DFT results

transition-state theory on r2SCAN-D4//PBE0-D3(BJ) predicts that the gas-phase reaction Ca(iPr-amd)2 + H2O → Ca(OH)(iPr-amd) + HiPr-amd (iPr-amd: N,N'-diisopropylacetamidinato) (remark: not checked against measurements; the saddle lies below the separated products; the reactants first form a complex; the barrier from the reactants' complex may be much higher) has a log10 of the rate per molecule in s⁻¹ under 100 Pa of the co-reactant (200 °C) of 5.4, a log10 of the rate per molecule in s⁻¹ under 100 Pa of the co-reactant (300 °C) of 6.1 and a log10 of the rate per molecule in s⁻¹ under 100 Pa of the co-reactant (400 °C) of 6.6.
HSE06 on r2SCAN geometries gives an O atom (bonded to 2 In and 1 Ga; to 2 In and 2 Ga without the defect; 3.26 Å from the defect) at an O vacancy (charge 0; the missing O was bonded to 1 In, 1 Ga and 1 Zn; nearest metals Zn at 1.5 Å, Ga at 1.7 Å, In at 2.1 Å, Ga at 2.9 Å and Zn at 3.5 Å) in amorphous phase of In-Ga-Zn-O with 2:1:1 cation stoichiometry (remark: such values missed their lab check; a learned potential made the glass) a quadrupole coupling C_Q of ¹⁷O of -4.19 MHz.
r2SCAN+rVV10 predicts that the P21/c monoclinic phase of HfO₂ with La dopants on 6.25% of cation sites and Ta co-dopants on 6.25% (stress-free, one quasi-random Hf28La2Ta2O64 cell) has an effective coordination number of O of 3.3 and a mean bond length of O of 2.129 Å.
r²SCAN predicts that a Zn atom (bonded to 4 O; 3.48 Å from the defect) at an O vacancy (charge +2; the missing O was bonded to 1 Ga and 2 Zn; nearest metals Zn at 2.3 Å, Zn at 3.0 Å, Ga at 3.4 Å, Zn at 3.5 Å and Ga at 3.6 Å) in amorphous InGaZnO₄ (remark: such values missed their lab check; a learned potential made the glass; includes a lasting rearrangement of the glass) has a quadrupole coupling C_Q of ⁶⁷Zn of 22.7 MHz and a field-gradient asymmetry η of 0.58.
r²SCAN gives an O atom (bonded to 3 Ga; 3.48 Å from the defect) at an O vacancy holding two H (charge +2; as one H on metal and a hydroxyl; the missing O was bonded to 1 In and 2 Ga; nearest metals In at 2.0 Å, Ga at 2.2 Å, Ga at 2.2 Å, Ga at 3.2 Å and In at 3.3 Å) in amorphous indium gallium oxide with an atomic In:Ga ratio of 1:1 (remark: not checked against measurements; a learned potential made the glass; the structure isn't a minimum in HSE06; without the cell's charged background, about 0.2 eV higher per unit of positive charge; with the core hole its sign may differ) an initial-state O 1s binding-energy shift (relative to its element's mean in the defect-free film) of 0.61 eV and an initial-state O 1s binding-energy shift (relative to the same atom without the defect) of 0.66 eV.
transition-state theory on HSE06-D3(BJ)//r2SCAN+rVV10 gives the reaction Ru(PhEt)(Et-chd) → Ru(PhEt)* + Et-chd (Ru(PhEt)(Et-chd) = (1-ethyl-1,4-cyclohexadiene)(ethylbenzene)ruthenium) at a full inhibitor layer of (dimethylamino)trimethylsilane (bound by SiMe3(NMe2) + H* → SiC3H9* + C2H7N; 2.8 per nm²) on amorphous SiO2 with 4.1 OH per nm² (1.45 nm² cell, gas at 10 Pa) (remark: not checked against measurements; a higher saddle may lie on the way; from a constrained structure, not a true saddle; one patch of a glass that a learned potential made; the constraint may raise the top; the slab has a lower form; the top is only rough; with estimated vibrations) a log10 of the reaction probability per collision (250 °C) of -38.1.
PBEsol (partly with r2SCAN force constants) + T-matrix and Boltzmann transport predicts that Au on Si's site in 4H-SiC (P63mc) (4H polytype, hexagonal (h) Si site, neutral, 3 unpaired electrons, averaged over directions) (remark: the same calculation in r2SCAN missed its lab check; leaves out scattering by the defect's spin or reorientation; from a small supercell, whose images affect the defect strongly) has a lattice thermal conductivity at 300 K (1e17 defects/cm³) of 422 W/(m K), a lattice thermal conductivity at 300 K (1e18 defects/cm³) of 397 W/(m K), a lattice thermal conductivity at 300 K (1e19 defects/cm³) of 300 W/(m K) and a lattice thermal conductivity at 300 K (1e20 defects/cm³) of 130 W/(m K).
B2GP-PLYP-D3(BJ)//ωB97X-D3(BJ) gives gaseous ZnMe2(NCMe) (name: (acetonitrile)dimethylzinc) (remark: not checked against measurements; the ion is at best metastable) an anion vertical detachment energy of 1.24 eV.
LDA gives rock-salt MgO with 4 Be for Mg in 16 formula units (one quasi-random cell, (111) film clamped to the lattice of VN, space group P1, pseudocubic axes a ≤ b ≤ c) (remark: the same calculation in PBEsol on the r2SCAN+rVV10 structure missed its lab check; for one orientation of the dopants) an optical permittivity along a of 3.14, an optical permittivity along b of 3.13 and an optical permittivity along c of 3.14.
HSE06 on r2SCAN geometries gives an In atom (bonded to 6 O; 3.53 Å from the defect) at an O vacancy holding two H (charge 0; as two H on metals; the missing O was bonded to 2 In and 2 Ga; nearest metals Ga at 2.1 Å, In at 2.1 Å, Ga at 2.2 Å, In at 2.5 Å and Ga at 3.3 Å) in amorphous indium gallium oxide with an atomic In:Ga ratio of 3:1 (remark: such values missed their lab check, which had only other elements; a learned potential made the glass) a quadrupole coupling C_Q of ¹¹⁵In of -113 MHz.
HSE06-D3//r2SCAN+rVV10 predicts that CO₂ on fluorinated monoclinic HfO₂(1̄11) with 18.3 F/nm² (coverage 0.76 per nm², intact) (remark: not checked against measurements; the surface is metastable, as it has a lower form) has an adsorption energy (negative if bound) of -0.30 eV.
r2SCAN+rVV10 gives layered hexagonal (held flat) AlN with Mg on 25% of the cation sites and Mo on 8.33% of the cation sites (stress-free, one quasi-random Al32Mg12Mo4N48 cell) an effective coordination number of Al of 4.4, a mean bond length of Al of 1.946 Å, an effective coordination number of Mo of 4.3, a mean bond length of Mo of 1.931 Å, an effective coordination number of Mg of 4.8 and a mean bond length of Mg of 2.086 Å.